[transition-state theory on r²SCAN+rVV10] bare tungsten(110), reaction [C8H17S]* + MoCl5 → Cl* + [C8H17S]MoCl4* at a full inhibitor layer of 1-octanethiol (bound by OctSH → C8H17S* + ½ H2; 6.1 per nm²), less one molecule per cell,, 10 Pa gas pressure, 1.48 nm² cell (remark: not checked against measurements; from a constrained structure, not a true saddle; the adsorbed precursor is ionized, so this holds only at about one per cell; the separated products may be too high; the top may be a constrained point on the way into the layer; with estimated vibrations): log10 of the net rate per site in s⁻¹ at 250 °C, ignoring competing reactions = 3.9, log10 of the net rate per site in s⁻¹ at 400 °C, ignoring competing reactions = 3.1, log10 of the net rate per site in s⁻¹ at 550 °C, ignoring competing reactions = 2.5
[transition-state theory on ωB97M-V//r²SCAN+rVV10] (0001) face of 4H-SiC with a single hydrogen atom on every outermost silicon, reaction Si-H* + Hf(MeCp)2Me(OMe) → Si-Me* + HfH(MeCp)2(OMe) (Hf(MeCp)2Me(OMe) = methoxo(methyl)bis(methylcyclopentadienyl)hafnium), 10 Pa gas pressure, 0.98 nm² cell (remark: r2SCAN+rVV10 missed its lab check on sticking probabilities; a lower path may exist; on the hexagonally stacked one of this polytype's two terraces; with estimated vibrations): log10 of the net rate per site in s⁻¹ at 150 °C, ignoring competing reactions = -25.9, log10 of the net rate per site in s⁻¹ at 250 °C, ignoring competing reactions = -21.7, log10 of the net rate per site in s⁻¹ at 350 °C, ignoring competing reactions = -18.9, log10 of the net rate per site in s⁻¹ at 450 °C, ignoring competing reactions = -16.9
[transition-state theory on rev-vdW-DF2//r²SCAN+rVV10] Co native oxide surface model: wurtzite CoO(0001), 5.7 OH/nm², all bridging, reaction O-H* + Ru(EtCp)2 → O-Ru(EtCp)* + EtCpH (Ru(EtCp)2 = bis(ethylcyclopentadienyl)ruthenium) at a full inhibitor layer of (dimethylamino)trimethylsilane (bound by SiMe3(NMe2) + H* → SiC3H9* + C2H7N; 2.8 per nm²), less one molecule per cell,, 10 Pa gas pressure, 1.40 nm² cell (remark: not checked against measurements; this method nearly closes the oxide's gap; with estimated vibrations): log10 of the net rate per site in s⁻¹ at 150 °C, ignoring competing reactions = -22.3, log10 of the net rate per site in s⁻¹ at 250 °C, ignoring competing reactions = -18.3, log10 of the net rate per site in s⁻¹ at 350 °C, ignoring competing reactions = -15.5
[transition-state theory on r²SCAN+rVV10] hydroxylated hexagonal La2O3(0001) (10.0 OH/nm²), reaction MoO2Cl2 → MoO2Cl* + Cl* at a full inhibitor layer of butanethiol (bound by BuSH + OH* → C4H9S* + H2O; 5.8 per nm²), less one molecule per cell,, 10 Pa gas pressure, 1.20 nm² cell (remark: not checked against measurements; from a constrained structure, not a true saddle; in the adsorbed product the ligand only bridges to the surface; the product can fall back, so it assumes a further step that takes 1 s; the slab has a lower form; the surface has many forms, and lower ones may exist; the top may be a constrained point on the way into the layer; the top of the way in, as none of the reaction's own was located; with estimated vibrations): log10 of the net rate per site in s⁻¹ at 250 °C, ignoring competing reactions = -8.4, log10 of the net rate per site in s⁻¹ at 400 °C, ignoring competing reactions = -9.8, log10 of the net rate per site in s⁻¹ at 550 °C, ignoring competing reactions = -10.6